Calculated properties

LAK predicts that CaMnCoP2 (I-4m2) has an electronic DOS in a window of about ±0.2 eV centered on the Fermi energy of 0.398 states/eV per atom.
PBE+D3(BJ) predicts that Hf2S2SeTe (P3m1) (-1.2% biaxial strain in the (0001) plane) has an electronic DOS in a window of about ±0.2 eV centered on the Fermi energy of 0.382 states/eV per atom, an E(ε) − E(0) of 3.450 meV atom⁻¹ and a ⟨σ∥⟩ (tension positive) of -1.674 GPa.
r2SCAN meta-GGA predicts that CoNi2Al2 (I4/mmm, #139) has an electronic DOS in a window of about ±0.2 eV centered on the Fermi energy of 0.500 states/eV per atom.
LDA (VWN) predicts that In2TeS (R-3m) has an electronic DOS in a window of about ±0.2 eV centered on the Fermi energy of 0.499 states/eV per atom and a mean magnitude of the group velocity on the Fermi surface of 7.066 10⁵ m/s.
r2SCAN meta-GGA predicts that CoPdNi (P3m1) has an electronic DOS in a window of about ±0.2 eV centered on the Fermi energy of 1.066 states/eV per atom, a mean magnitude of the group velocity on the Fermi surface of 3.338 10⁵ m/s, a spin polarization near the Fermi level of -72.28 % and a maximum site-projected spin moment of 2.078 μ_B.
RPBE predicts that Sc3YBN5 (R3m) has an electronic DOS in a window of about ±0.2 eV centered on the Fermi energy of 0.013 states/eV per atom.
DFT (PBE) predicts that AlCu (Pmmn) (+2.4% biaxial strain in the (010) plane) has an electronic DOS in a window of about ±0.2 eV centered on the Fermi energy of 0.281 states/eV per atom, a mean magnitude of the group velocity on the Fermi surface of 8.306 10⁵ m/s and a ⟨σ∥⟩ (tension positive) of 3.301 GPa.
r2SCAN meta-GGA predicts that HfWSe5 (I4mm, #107) has an electronic DOS in a window of about ±0.2 eV centered on the Fermi energy of 0.548 states/eV per atom.